Cs3Cu2Br9 in R-3c, no. 167 by hybrid DFT (HSE06) -> calculated Eg 1.19 eV